{"compound": "the product complex of the gas-phase protolysis RuF5 + H2O2 → Ru(OOH)F4 + HF", "system": "quartet", "method": "ωB97X-D3(BJ)", "hydrogen–fluorine distance for the bond that the reaction forms [Å]": 0.96, "bond order (Mayer) of the H–F bond formed on going from reactants to products": 0.85}